Computed values

crystal; symmetry; case; method; remark; surface formation energy [J m-2]
β-NaN3(10-10) slab; -; thickness t = 5.3 Å; PET-OMat-S (machine-learned potential); -; 0.42
Rh2ZnIn5(001) slab; P42/m; thickness t = 7.1 Å; vdW-DF3-opt2; doubtful: it includes the strain energy of another functional's geometry; 1.24
Co3Cu5(11-20) slab; R-3m; thickness t = 4.9 Å; r2SCAN meta-GGA; -; 2.10
Hf2Si; P-62m; (10-10) surface, 12.5 Å film; r2SCAN meta-GGA; -; 2.27
Hg2ZnTe3(11-20) slab; P3m1; thickness t = 4.5 Å; PET-OMAD-S (machine-learned potential); -; 0.16
MgZr4Cu(101) slab; P4/mmm; thickness t = 12.1 Å; HSE06 hybrid DFT; doubtful: it includes the strain energy of another functional's geometry; 1.82
Ti2NiAl(100) slab; I4/mmm; thickness t = 8.2 Å; PET-OMat-S (machine-learned potential); -; 1.70
VTi3C3N(11-20) slab; R3m; thickness t = 7.5 Å; HISS; doubtful: it includes the strain energy of another functional's geometry; 3.72
Pd5Ni(10-10) slab; R32; thickness t = 8.1 Å; vdW-DF2; doubtful: it includes the strain energy of another functional's geometry; 1.19
alpha-CeC2(110) slab; -; thickness t = 15.7 Å; MS1; doubtful: it includes the strain energy of another functional's geometry; 0.71
MgAuCu2; I4/mmm; (100) surface, 5.8 Å film; GGA-PBEsol; -; 1.35
CsPb2F5(100) slab; I4/mmm; thickness t = 7.1 Å; GGA-PBEsol; doubtful: the cell's symmetry or starting geometry may have kept it from a lower structure; 0.34